Computed values

r2SCAN+rVV10+SOC gives the ScCsS2 (11-20) surface (R3m) (9.6-Å-thick slab) an E_vac − E_VBM of 4.11 eV.